Calculated properties

1. amorphous InGaZnO4, Ga atom (bonded to 5 O; to 4 O without the defect; 3.34 Å from the defect) at an O vacancy holding two H (charge 0; as two H on metals; the missing O was bonded to 1 Ga and 2 Zn; nearest metals Zn at 1.5 Å, Zn at 2.7 Å, Zn at 2.8 Å, Zn at 3.5 Å and Ga at 3.5 Å): HSE06 on r2SCAN geometries (remark: such values missed their lab check; a learned potential made the glass; the structure isn't a minimum in HSE06; includes a lasting rearrangement of the glass) quadrupole coupling C_Q of ⁷¹Ga -8.0 MHz
2. non-crystalline Ga₂O₃, Ga atom (bonded to 5 O; 3.50 Å from the defect) at an O vacancy (charge +2; the missing O was bonded to 3 Ga; nearest metals Ga at 2.3 Å, Ga at 2.4 Å, Ga at 2.7 Å, Ga at 3.0 Å and Ga at 3.3 Å): HSE06 on r2SCAN geometries (remark: such values missed their lab check; a learned potential made the glass) quadrupole coupling C_Q of ⁷¹Ga -17.4 MHz